Calculated properties

formula; space group; case; method; remark; result; observed
Hf2TiC3; P-3m1; -; MS2; -; average DOS within approximately ±0.4 eV of the Fermi level 0.136 states/eV per atom; -
pentatantalum trisilicide; Fmmm; neutral Si vacancy (10-fold site), supercell of 32 atoms, under silicon-rich conditions; GGA-PBEsol; -; defect formation energy 4.42 eV; -
BaGa2H2; P-3m1; -; PBEsol+D3; -; average DOS within approximately ±0.4 eV of the Fermi level 0.072 states/eV per atom; -
WC-type MoN; P-6m2; -; GGA-PBEsol; -; "average DOS within approximately ±0.2 eV of the Fermi level 0.550 states/eV per atom; Fermi velocity averaged over the Fermi surface 6.224 10⁵ m/s"; -
rock-salt sodium chloride(110) surface; -; d_slab = 4.0 Å; MS2; -; theoretical lowest direct bandgap 5.067 eV; bulk NaCl (NaCl type, Fm-3m): band gap = 8.5 eV
Ba2NaOsO6; Fm-3m; neutral O vacancy, 30-atom supercell, elemental reference states; GGA-PBE; -; defect formation energy 2.73 eV; -
NiO; Fm-3m; Cu substituting for Ni, 6.25% Cu; GGA-PBE; not the ground state; "unit-cell parameter a 4.213 Å; average distance from the impurity site to the 6 nearest atoms 2.177 Å; ΔV/V (per-atom volumes) 0.017 %"; -
HfGeO4; Cmmm; (010) surface, 6.7 Å film; GGA-PBE; -; surface energy per unit area 0.84 J m-2; -
ordered AlSb0.5As0.5; R3m; -; GGA-PBEsol; -; atomic volume 26.1 Å^3/atom; -
In3Al2As2Sb3; Imm2; (100) surface, 6.7 Å film; GGA-PBE; -; valence band maximum below the vacuum level 4.64 eV; -
ordered Ge1.5Si1.5N4; Pm; neutral Ge vacancy (site 1 of 3), 28-atom supercell, elemental reference states; RPBE; doubtful: it includes the strain energy of another functional's geometry; defect formation energy 7.50 eV; -
Ti3Ag(111) surface; Pm-3m; d_slab = 4.7 Å; SevenNet-l3i5 (machine-learned potential); -; surface energy per unit area 1.06 J m-2; -
Ti3Se4Te2; P-3m1; P on the Te site, 1 in every 8 substituted; r²SCAN+rVV10; doubtful: it includes the strain energy of another functional's geometry; ΔE_sub 0.57 eV; -
NbMoS4; P-3m1; -; optB88-vdW; doubtful; average DOS within approximately ±0.4 eV of the Fermi level 0.356 states/eV per atom; -
α-copper indium diselenide(110) surface; -; d_slab = 6.1 Å; LDA; -; E_vac − E_CBM 4.70 eV; CuInSe2 (I-42d): electron affinity = 4.6 eV
Hf2PtNiGe2; R3m; -; SevenNet-0 (machine-learned potential); -; "C44 29.50 GPa; Poisson's ratio (Hill) 0.399; aggregate compressional wave velocity VP 3.956 km s⁻¹; S-wave velocity of the polycrystalline material 1.623 km s⁻¹; Debye temperature (elastic) 208.1 K"; -
CoNi2Si6; Immm; (100) surface, 3.8 Å film; r²SCAN; -; electron work function 4.72 eV; -
Ga3AlP4; R3m; Cd substituting for Al, 1 in 4; GGA-PBEsol; -; "unit-cell parameter a 3.852 Å; unit-cell parameter c 38.08 Å; average distance from the impurity site to the 4 nearest atoms 2.486 Å; ΔV/V (per-atom volumes) 1.046 %"; -
ordered Cd0.5Zn0.5S; P3m1; neutral Zn vacancy, 36-atom simulation cell; r²SCAN; -; "average outward movement of the atoms coordinating the defect site 0.063 Å; maximum atomic displacement in the host lattice 0.233 Å"; -
AlCu(10-10) surface; R-3m; d_slab = 6.3 Å; AM05; doubtful: it includes the strain energy of another functional's geometry; surface energy per unit area 1.38 J m-2; -
InAlPSb(11-20) surface; P3m1; d_slab = 6.4 Å; GGA-PBEsol; -; E_vac − E_CBM 4.45 eV; -
B6P5As; Cm; neutral As-on-P antisite (site 5 of 5), 36-atom simulation cell; r²SCAN; -; "average outward movement of the atoms coordinating the defect site 0.073 Å; maximum atomic displacement in the host lattice 0.077 Å"; -
GaVC2; P63mc; -; LDA; doubtful: it includes the strain energy of another functional's geometry; E_form 0.46 eV per atom; -
hafnia(100) surface; P42/nmc; d_slab = 5.3 Å; GGA-PBE; doubtful: it includes the strain energy of another functional's geometry; surface energy per unit area 1.70 J m-2; -